DFT results

PBE gives a (001) thin film of Fe (approx. thickness 10 Å, Mn instead of the outermost Fe) a density of states N(E) averaged over approximately EF ± 0.2 eV of 1.050 states/eV per atom, a spin polarisation of the electronic states near the Fermi level of 43.69 % and a maximum atom-resolved spin moment of 3.431 μB.
PBEsol gives a sheet of In3Ga3SeS2Te3 an average distance from each atom to its closest neighbor of 2.571 angstrom, a thickness t measured between outermost atomic centres of 5.237 angstrom, an a-axis length of 6.842 angstrom, an average bond length from Se to its 3 closest atoms of 2.567 angstrom and an average bond length from S to its 3 closest atoms of 2.437 angstrom.
PBE predicts that a neutral Hf interstitial in CuFeHf2O6 (R3) (40-atom cell) has a max. displacement of host atoms of 3.200 angstrom.
PET-OMAD-S (machine-learned potential) predicts that Na2LiCo3O6 (C2/m, #12) has a volume of 9 Å^3/atom.
GFN1-xTB (tight binding) predicts that ordered In0.375Ga0.625As (Amm2, #38) (remark: doubtful: the cell isn't fully relaxed) has a volume of 24 Å^3/atom.
r²SCAN gives Bi-site Pb in β-Bi2Ti4O11 (1 in every 4 substituted) (remark: doubtful: it includes the strain energy of another functional's geometry) an energy of substitution of 1.3 eV.
PBEsol gives the (100) facet of NbMo (Cmmm, #65) (6.5 Å thick film) a WF of 3.6 eV.
rVV10 gives a two-dimensional structure of GeBiInTe4 (R3m, #160) (layer count 2) an average distance from each atom to its closest neighbor of 3.030 angstrom, a thickness t measured between outermost atomic centres of 24.61 angstrom and a mean interlayer distance of 13.74 angstrom.
PBE predicts that TiIn (P-6m2, #187) has an a-axis length of 3.096 angstrom, a c-axis lattice parameter of 4.850 angstrom, a calculated density of 6.710 g/cc, an average distance from each atom to its closest neighbor of 3.013 angstrom and a separation of the closest pair of atoms of 3.013 angstrom.
PBEsol predicts that a neutral Bi antisite on the Sb site (site 1 of 3) in a sheet of BiSb3Se6 (periodic cell with 20 atoms) has a thickness t measured between outermost atomic centres of 6.956 angstrom, a mean outward displacement of first-shell atoms from the defect site of 0.055 angstrom and a max. displacement of host atoms of 0.085 angstrom.
rev-vdW-DF2 gives the (11-20) surface of WC-type MoN (P-6m2) (10.0 Å film) a surface energy per unit area of 2.4 J/m2.
r²SCAN predicts that the (0001) facet of C40 CrSi2 (10.6 Å thick film) (remark: doubtful: it includes the strain energy of another functional's geometry) has a surface energy per unit area of 2.0 J/m2.